Simulation summary

With mBJ, we obtain for β-Ge3N4 (space group No. 176) a calculated band gap Eg of 3.29 eV.